bare RuAl(110) surface, surface Ru atom (bonded to 6 Al and 4 Ru, and to Cl of the adsorbate; level with the adsorbate-free surface's top heavy atom) beside intact adsorbed WOCl4, surface concentration Γ = 1.00 nm⁻²
functional: PBEsol ΔSCF on r2SCAN+rVV10 geometries
remark: its lab check passed, but had no case like this; at best metastable, as a reacted form is lower
Ru 3d5/2 BE shift from the substrate signal: -0.09 eV